Calculated properties

| Formula | Symmetry | Functional | Result |
|---|---|---|---|
| Rb₂AgInCl₆ | #148 | r2SCAN+rVV10 shifted to the HSE06 gap | real part of the refractive index at 589 nm with the electric field perpendicular to c 1.87; refractive index along the c axis at 589 nm 1.86 |
| La4PtAg3 | P4/mmm | DFT (r2SCAN) | n(La 5d) per atom summed over filled states 2.2; band center ε_5d − EF of occupied La states -2.01 eV; n(La 4f) per atom summed over filled states 0.2; band center ε_4f − EF of occupied La states -1.82 eV; n(Pt 5d) per atom summed over filled states 8.9; band center ε_5d − EF of occupied Pt states -3.33 eV |